[r2SCAN on HSE06 geometries] monoclinic HfO2 (P21/c, no. 14), vanadium substitutional on hafnium, charge +2, spin 1/2, about C1 symmetry, nucleus: O with 1 V at 1.87 Å and 3 Hf at 2.29 to 2.78 Å, 2.44 Å from the atom with the most spin (remark: a lower, rearranged state exists): quadrupole coupling eQVzz/h of ¹⁷O = 2.05 MHz, net spin on the atom (in its Voronoi cell) = 0.107 electrons
[DD-PBE0 on HSE06 geometries] h-BN (P63/mmc), N on B's site next to O on N's site, at the measured lattice, charge 0, spin 1/2, about Cs symmetry, nucleus: N with 1 N at 1.39 Å and 2 B at 1.44 to 1.48 Å, 1.39 Å from the atom with the most spin, mean of 2 alike: isotropic ¹⁴N hyperfine coupling a = -2.59 MHz, axial ¹⁴N hyperfine coupling b (A∥ = a + 2b) = 3.39 MHz, quadrupole coupling eQVzz/h of ¹⁴N = 3.66 MHz, net spin on the atom (in its Voronoi cell) = 0.058 electrons
[PBEsol ΔSCF on r2SCAN+rVV10 geometries] clean GaN(10-10), surface Ga atom (bonded to 4 N, and to Al of the adsorbate; 1.1 Å below the adsorbate-free surface's top heavy atom) beside reacted AlCl3 (split into AlCl2 (on Ga and N) and Cl (on Ga)), adsorbed at a surface density of 1.01 × 10¹⁴ per cm² (remark: its lab check passed, but had no case like this; its calibration, in a metal, may not carry over; other products may be lower): core-level Ga 2p3/2 binding energy (from the vacuum level of the adsorbate-free surface, calibrated to one measured line) = 1121.69 eV
[GGA-PBEsol] α-cristobalite SiO2(101) with 4.9 single silanols per nm², band of the bend of OH bonded to Hf and Si (one mode per cell) at the reacting site before the step O-HfCl3* + H → O-HfCl2* + HCl (earlier: HfCl4 binds at O-H and loses Cl as HCl), 1.6 nm² cell (remark: not checked against measurements): infrared intensity (per cell, field normal to the surface) = 100 km/mol
[PBEsol ΔSCF on r2SCAN+rVV10 geometries] clean Al(111), surface Al atom (bonded to 6 Al, and to 2 O of the adsorbate; 0.4 Å above the adsorbate-free surface's top heavy atom) beside reacted H2O2 (split into H2O (on Al) and O (on Al)), adsorbed at a surface density of 0.91 × 10¹⁴ per cm² (remark: its lab check passed, but had no case like this; other products may be lower): core-level Al 2p3/2 binding energy (from the Fermi level, calibrated to one measured line) = 73.61 eV, core-level Al 2p3/2 binding-energy shift (relative to the substrate's own line) = 0.97 eV
[r²SCAN] In-Zn-O in the amorphous phase (In:Zn at. ratio 2:1), interstitial H (charge -1) (remark: not checked against measurements; a learned potential made the glass; with the core hole its sign may differ; some sites may ionize in a larger cell; some sites aren't minima in HSE06; some sites include a lasting rearrangement of the glass; most sites probably have a lower form): scatter (1σ) of the initial-state O 1s binding-energy shift (among 33 sites, each averaged over the O within 4 Å of the defect, relative to the same atoms without it) = 0.08 eV
[BEEF-vdW on rescaled rev-vdW-DF2 geometries] Ti(0001) with one Ti atom 2.2 Å below the surface replaced by Ni (remark: the same calculation in rev-vdW-DF2 missed its lab check on pure metals; magnetic, but relaxed without spin): substitution energy (Ni taken from ferromagnetic solid Ni, Ti returned to solid Ti) = -0.19 eV, segregation energy (from the like site 4.5 Å deep, negative if this site is favored) = 0.01 eV
[rev-vdW-DF2//r2SCAN+rVV10] GaF3(01-12) at its sixfold site, ligand transfer F* + TiCl4 → Cl* + TiFCl3, which hands Cl to a top Ga atom (originally bonded to 6 F), 2.01 nm² cell (remark: not checked against measurements): adsorption energy before reaction (negative if bound) = -1.23 eV, reaction energy (from the separated reactants to the separated products) = -0.28 eV, reaction energy (from the separated reactants to the adsorbed products, before desorption) = -0.71 eV, desorption energy of the gaseous product = 0.43 eV, reaction energy (from the separated reactants to the separated products, in the surface's lowest form found) = -0.44 eV
[HSEsol] zinc-blende ZnSe (F-43m), P on Se's site, in its lowest form at each charge (remark: not checked against measurements): isotropic principal value of the elastic dipole (positive if it expands the crystal) (charge -1, Fermi level at the valence band top) = -2.1 eV
[r2SCAN+rVV10] vacancy-compensated Mg-doped Pca2₁ ZrO2, Mg on 6.25% of cation sites and vacancies on 3.12% of O sites, on a (001) polar-phase template at -2% epitaxial strain, in its own energetically favored orientation, one Zr30Mg2O62 quasirandom configuration: effective coordination number of Mg = 5.4, mean bond length of Mg = 2.084 Å, effective coordination number of Zr = 6.5, mean bond length of Zr = 2.134 Å, effective coordination number of O = 3.4, mean bond length of O = 2.131 Å
[PBEsol ΔSCF on r2SCAN+rVV10 geometries] clean Co(0001), Co atom (bonded to 7 C, and to 2 Co of the surface) of intact adsorbed CoCp(CO)2, adsorbed at a surface density of 1.19 × 10¹⁴ per cm² (remark: its lab check passed, but had no case like this; less sure for a transition metal in a compound): core-level Co 2p3/2 binding-energy shift (relative to the substrate's own line) = 0.79 eV
[r2SCAN+rVV10] Zn,W-codoped polar orthorhombic ZrO2 (Pca2₁) with 6.25% Zn and 6.25% W on the cation sites, zero stress, one Zr28Zn2W2O64 SQS supercell, coherent switching path through the t-phase (remark: this method missed its lab check; real films switch at far lower fields): intrinsic coercive field from the path's steepest slope (forward) = 5.1 MV/cm, intrinsic coercive field from the path's steepest slope (backward) = 8.2 MV/cm
[r²SCAN] Be segregated at the Σ5 (310)[001] symmetric tilt grain boundary in fcc Cu, interstitial site of lowest energy, 1 impurity atom per 0.81 nm² (remark: this method missed its lab check): segregation energy from a substitutional site in bulk Cu (negative if bound) = -0.51 eV
[r2SCAN+rVV10] a 6-layer stack of WSe2 in AbA BcB CaC AbA CaC AbA stacking, sites lettered from the bottom, anions in capitals (remark: not checked against measurements): mean electrostatic potential at layer 2's atoms minus layer 1's (from the bottom) = -40.1 mV, electron transfer upward from layer 1 to layer 2 = 1.34 ×10¹² cm⁻², mean electrostatic potential at layer 3's atoms minus layer 2's (from the bottom) = -48.7 mV, electron transfer upward from layer 2 to layer 3 = 1.45 ×10¹² cm⁻², mean electrostatic potential at layer 4's atoms minus layer 3's (from the bottom) = -47.7 mV, electron transfer upward from layer 3 to layer 4 = 1.47 ×10¹² cm⁻²
[r2SCAN+rVV10] Ge(100)-(2×1) with each dimer carrying OH on one atom and H on the other, OH always on the same side of the row, reaction O-H* + AlMe2(OiPr) → O-AlMe(OiPr)* + CH4 (first ligand exchange), 1.28 nm² surface cell: H-C distance at the transition state (a bond that the reaction forms) = 1.50 Å, Al-O distance at the transition state (a bond that the reaction forms) = 1.82 Å, O-H distance at the transition state (a bond that the reaction breaks) = 1.17 Å, Al-C distance at the transition state (a bond that the reaction breaks) = 2.11 Å, lower bound on the transition state's imaginary frequency = 1199 cm-1
[RPBE ΔSCF on r2SCAN+rVV10 geometries] Ru(0001), with a quarter layer of O in hcp hollows (2×2), C atom (bonded to 3 H and Si; one of 3 alike) of intact adsorbed SiMe3(OH), coverage 0.99 per nm² (remark: not checked against measurements; the hole is probably overscreened in this small cell): core-level C 1s binding-energy shift (relative to C bonded to 3 H and Si in gaseous SiMe3(OH), after adding the adsorbate-free surface's work function) = -0.68 eV